{"formula": "Rh(Me-amd)(CO)2 adsorbed on Rh(111) precovered with 6.4 CH3 per nm²", "case": "1.57 nm² cell, Me-amd: N,N'-dimethylacetamidinate", "xc": "optB88-vdW//rev-vdW-DF2", "remark": "the same calculation in rev-vdW-DF2 missed its lab check on clean surfaces; a ligand is bound by another atom than usual", "shift in adsorption energy vs. the clean surface (positive if weaker) [eV]": 0.85}
{"formula": "clean Si0.5Ge0.5(100) with the p(2×2) buckled-dimer reconstruction", "case": "one impact of a neutral 50 eV Ar atom, normal incidence, impact parameters 0.68 Å to Ge (4.4 Å deep) and 1.25 Å to Si (5.8 Å deep), slab at 0 K, depth measured from the topmost host atom, positive inward", "xc": "r²SCAN molecular dynamics", "remark": "one trajectory, not a mean", "distance between the projectile and the closest atom at time 0.8 fs [Å]": 3.80, "distance between the projectile and the closest atom at time 5 fs [Å]": 3.30, "distance between the projectile and the closest atom at time 9.2 fs [Å]": 2.86, "distance between the projectile and the closest atom at time 13.4 fs [Å]": 2.52, "distance between the projectile and the closest atom at time 17.7 fs [Å]": 2.32, "distance between the projectile and the closest atom at time 22 fs [Å]": 2.33}
{"formula": "amorphous mixed oxide of indium, gallium and zinc in the atomic proportions 1:4:1", "case": "O atom (neighbours Ga at 1.91 Å (which has 6 O), Zn at 1.99 Å (5 O), In at 2.10 Å (6 O)), undefected host, quenched structure no. 4, broadening width 1 eV, energies corrected to reproduce the experimental peak in ZnO", "xc": "r²SCAN with a full core hole", "remark": "not checked against measurements; a learned potential made the glass", "σ_peak (O K-edge absorption, 1st of 3 peaks) [Mb]": 0.89, "O K-edge XANES peak height (absolute cross section, 2nd of 3 peaks) [Mb]": 0.85, "oxygen K-edge X-ray absorption cross section at peak 3 of 3 [Mb]": 0.76}
{"formula": "V(C5H5)2F(cr)", "case": "molecular crystal, space group P2/c, Z = 4 in the primitive cell", "xc": "PBE0-D4//rev-vdW-DF2", "remark": "the same calculation in rev-vdW-DF2 missed its lab check on differences between like compounds; melting and decomposition are ignored; this method overstates metal-organics' vapor pressures, on average over tenfold", "log₁₀(P_sat/Pa) at 25 °C": -0.5, "log₁₀(P_sat/Pa) at 50 °C": 0.8, "log₁₀(P_sat/Pa) at 100 °C": 2.8, "log₁₀(P_sat/Pa) at 150 °C": 4.3, "temperature at which the vapour pressure of the solid reaches 1 Torr [K]": 355}
{"formula": "reaction Ir(cod)(Cp)* + O* → Ir(cyclo[CCH2CH2CHCHCH2CH2CH])(Cp)* + OH* on Ir(211) precovered with 7.7 O per nm²", "case": "1.82 nm² cell, cod: 1,5-cyclooctadiene", "xc": "RPBE//rev-vdW-DF2", "activation barrier with respect to the separately adsorbed reactants [eV]": 0.58}
{"formula": "SiO2 on GaN(1-100)", "case": "Ga atom (bonded to 3 N at 2.00 to 2.01 Å; 0.0 Å from the defect's centre; 0.7 Å into the GaN from the interface) at a Ga dangling bond (backed by three N) (charge 0; spin moment 1 μB; 0.7 Å into the GaN from the interface) in a stack", "xc": "PBEsol ΔSCF on HSE06 geometries", "remark": "atoms' shifts narrowly missed their lab check; one small model of the interface", "ΔE_init(Ga 2p) relative to the mean binding energy inside defect-free GaN [eV]": -0.14, "core-hole relaxation part of the Ga 2p chemical shift with respect to the mean line inside the defect-free GaN [eV]": -0.06}
{"formula": "Si2N2O", "sg": "Cmc21", "case": "Ni on Si's site, net spin 4 μB at charge 0 and 3 μB at charge -1", "xc": "HISS", "remark": "the spin is unsure; this method missed its lab check", "(0/−1) acceptor level above the valence band [eV]": 1.51, "(0/−1) acceptor level below the conduction band [eV]": 5.92}
{"formula": "ScCp2Cl adsorbed on Al/Sc-terminated Al3Sc(111) precovered with 6.9 CH3 per nm²", "case": "simulation cell of 2.03 nm² in the surface plane", "xc": "r²SCAN+rVV10//rev-vdW-DF2", "remark": "the same calculation in rev-vdW-DF2 missed its lab check on clean surfaces; it binds differently on the clean surface", "shift in adsorption energy vs. the clean surface (positive if weaker) [eV]": 0.57}
{"formula": "fluorinated (10-10)-oriented wurtzite ZnO, fluorine areal density 11.9×10¹⁴ cm⁻²", "case": "ligand transfer F* + ZrCl4 → Cl* + ZrFCl3, which hands Cl to a top Zn atom (originally bonded to 4 F and 1 O), lateral cell area of 1.34 nm²", "xc": "ωB97M-V//r²SCAN+rVV10", "remark": "not checked against measurements; the surface is metastable, as it has a lower form", "energy of the lowest-energy bound state located relative to the separated reactants [eV]": -2.99, "ΔE (most strongly bound state found → separated products) [eV]": 2.19}
{"formula": "clean In0.5Ga0.5As(110)", "case": "Xe atom (no bond to the surface) of reacted XeF2 (split into Xe (with no bond to the surface), F (on Ga) and F (on As)), adsorbate coverage of 0.69 per nm²", "xc": "r²SCAN ΔSCF on r²SCAN+rVV10 geometries", "remark": "its lab check passed, but had no case like this; the alloy is an ordered stand-in; other products may be lower", "Xe 3d5/2 core ionization energy (relative to the vacuum level of the surface with no adsorbate, calibrated using one experimental peak) [eV]": 675.17}
{"formula": "polar orthorhombic (Pca21) ZrO2 with Al on 12.5% of the cation sites and compensating vacancies on 3.12% of the O sites", "case": "clamped to the polar phase's (001) plane at +2% biaxial strain, in its own lowest orientation, one quasi-random Zr28Al4O62 cell", "xc": "r²SCAN+rVV10", "remark": "the best-oriented polar phase is strongly distorted", "effective coordination number of Al": 5.2, "mean interatomic distance from Al to its bonded neighbors [Å]": 1.898, "effective coordination number of Zr": 6.2, "mean interatomic distance from Zr to its bonded neighbors [Å]": 2.130, "effective coordination number of O": 3.0, "mean interatomic distance from O to its bonded neighbors [Å]": 2.093}
{"formula": "bare Pd(111) surface", "case": "surface Pd atom (bonded to 9 Pd, and to N and Ti of the adsorbate; 0.2 Å above the adsorbate-free surface's top heavy atom; one of 2 alike) beside the adsorbed product of the step Ti(NMe2)4 → Ti(NMe2)3* + NMe2*, adsorbate coverage of 0.95 per nm²", "xc": "r²SCAN on r²SCAN+rVV10 geometries", "remark": "the product may have lower forms", "Bader charge on Pd in the ground state [e]": 0.00, "Bader atomic charge q(Pd) in the core-hole final state, hole charge counted [e]": 0.18, "range of initial-state Pd 3d5/2 core-level shifts among like atoms (max − min) [eV]": 0.11}
{"formula": "stibnite Sb2S3", "sg": "Pnma", "case": "P(i) center", "xc": "HSE06", "remark": "a lower state may be missing; this method missed its lab check", "most positive stable charge state [e]": 5}
{"formula": "surface reaction H2O_ads → OH_ads + H_ads on Ru(0001) with 2.0 × 10¹⁴ cm⁻² of preadsorbed CH2CHCHCH2", "case": "simulation cell of 1.02 nm² in the surface plane", "xc": "optB88-vdW//rev-vdW-DF2", "remark": "not checked against measurements", "ΔE_rxn (species adsorbed separately) [eV]": -0.51}
{"formula": "ordered Ga0.125Al0.875N", "sg": "Cm", "case": "Nb(Al) center, alloy with ordered site occupancy, 4b crystallographic site with 4 adjacent nitrogen atoms, 1.89 Å away on average", "xc": "r²SCAN with HSE06 band edges", "zero-phonon line (ZPL) for hole capture at q = +1 [eV]": 2.86, "E_rel (h⁺ capture at q = +1) [eV]": 0.78, "average phonon energy ⟨ħω⟩ for hole trapping at a defect of charge +1 [meV]": 86, "lower bound on the HR factor for hole capture at charge +1": 9.0, "classical hole capture barrier (q = +1) [eV]": 1.40, "PL band width W(300 K) for hole capture by the +1 state [eV]": 0.63}
{"formula": "baddeleyite (ZrO2)", "case": "(Ta(Zr)–N(O)) defect complex, charge +1, spin 1/2, on the O site with 3 Zr at a mean 2.09 Å, about C1 symmetry, nucleus: Zr with 6 O at 2.03 to 2.26 Å and 1 N at 2.25 Å, 2.25 Å from the atom with the most spin", "xc": "r²SCAN on HSE06 geometries", "remark": "hardly checked against measurements for such a metal; this charge is never the stable one; the isotropic part is numerically unsure by about 3 MHz; the isotropic part lacks core polarization; in a test radical the isotropic part was over 25% off the all-electron value", "isotropic ⁹¹Zr HFCC [MHz]": 9.54}
{"formula": "the reaction CHOH* → CH* + OH* on Sc/Si-terminated ScSi(010) (axes c < a < b)", "xc": "RPBE//rev-vdW-DF2", "remark": "not checked against measurements", "ΔE_rxn (species adsorbed separately) [eV]": -2.14}
{"formula": "the aqueous cleavage of the Zn-O bond of Zn(OH)(H2O)2-OZn(OH)(H2O)2 (a cluster model of an oxide of In, Ga, Zn or Sn, such as IGZO or ITO) by H2PO4⁻", "case": "3 further explicit waters, etchant at 1 mol/L, an alternative to the lowest path found, a path on which the metal first binds the new group", "xc": "r²SCAN-D4/SMD//B3LYP-D4", "remark": "this method missed its lab check; the metal has fewer neighbors than in many solids, so may react far more easily than its film; the metal may hold too few waters; ωB97M-V's barriers on metals are below measured ones; forms with a further bridge, which can be much lower, were left out", "maximum Gibbs energy rise from the reactants or any minimum to a later transition state at 25 °C [kJ mol⁻¹]": 18.5}
{"formula": "O vacancy with 2 of its neighboring O swapped for 2 N, near the a-SiO2/a-InGaZnO4 interface", "case": "0.8 angstroms inside the InGaZnO4 (amorphous) from interface 1", "xc": "TASK", "remark": "one site in one model; a metastable level in HSE06; involves a charge at which two N have bonded as N2 or its anion; includes a wider rearrangement of the stack; an unsure charge correction; its depth differs with its charge; the same calculation in HSE06 missed its lab check", "trap energy E_T − E_V for the +2/+1 transition, with respect to the a-InGaZnO4 valence band [eV]": 0.05}
{"formula": "amorphous In-Ga-Zn oxide (In:Ga:Zn = 2:3:1)", "case": "Ga atom (bonded to 5 O; 3.63 Å from the defect) at interstitial H (charge -1; as a hydroxyl; nearest metals Ga at 2.4 Å, Zn at 2.6 Å, In at 2.8 Å, Ga at 3.0 Å and Ga at 3.1 Å)", "xc": "LAK on r²SCAN geometries", "remark": "such values missed their lab check; a learned potential made the glass; metals trap two of the electrons, and in HSE06 such forms are almost never as stable as charge +1; includes a lasting rearrangement of the glass; the sign means little, as η is near 1", "quadrupole interaction constant C_Q of the ⁷¹Ga nucleus [MHz]": -25.2}
{"formula": "hydroxylated α-Al2O3(1-102) surface, 4.1 terminal OH groups and 4.1 bridging OH groups per nm²", "case": "ordered monolayer of the silanetriol C18H40O3Si (O-H* + R-Si(OH)3 → O-Si(OH)2R* + H2O, R = octadecyl), surface density 4.11 molecules per nm², 1 in each cell", "xc": "optB88-vdW on rev-vdW-DF2 geometries", "remark": "not checked against measurements; the silanes aren't cross-linked", "ΔE_rxn per molecule (vs uncoated surface + gas, negative if favourable) [eV]": -3.87}
{"formula": "rutile TiO2, clean (110) surface", "case": "ordered monolayer of the phosphonic acid C12H24F3O3P (R-PO(OH)2 → RPO3H* + H*, R = 12,12,12-trifluorododecyl, H* on a surface anion), surface density 3.49 molecules per nm², 2 in each cell", "xc": "BEEF-vdW on rev-vdW-DF2 geometries", "remark": "not checked against measurements; sensitive to the slab's thickness; protons moved, so the layer isn't quite the equation's product", "ΔE_rxn per molecule (vs uncoated surface + gas, negative if favourable) [eV]": -2.56}
{"formula": "wurtzite BeO", "case": "(F(O)–F(O)) defect complex, minimum-energy configuration at every charge state", "xc": "r2SCAN", "remark": "the pair may not be bound; not checked against measurements", "minimum eigenvalue of the elastic dipole tensor P(q = +2), electron chemical potential at the VBM (positive for a defect that expands the host) [eV]": 2.9, "intermediate principal value of the force dipole tensor (elastic dipole, positive for dilation of the crystal) in the +2 charge state, E_F at the valence band top [eV]": 3.3, "largest eigenvalue of the defect force-dipole tensor at charge +2, with the Fermi level at the valence band edge (positive when the defect expands the lattice) [eV]": 16.0}
{"formula": "Al(CH3)ClI adsorbed on the ZrAl3(110) surface, D0₂₃ structure, Al-terminated", "xc": "detailed balance with unit sticking on rev-vdW-DF2", "remark": "this method missed its lab check on binding energies; some starts fell apart, so it may be short-lived", "log10 of the desorption rate constant in s⁻¹ at 200 °C": -3.3, "log10 of the desorption rate constant in s⁻¹ at 300 °C": 0.3, "log10 of the desorption rate constant in s⁻¹ at 400 °C": 2.8}